Calculations on LaFBr$_{2}$ [#194] ([11$\bar{2}$0] axis strained uniaxially by +1.5%) with rVV10 yield a volume of 27.1 Å³/atom.
With DFT-r2SCAN, we obtain for InAl3P3Bi [P3m1] (at 3 GPa) a volume of 23.4 Å³/atom.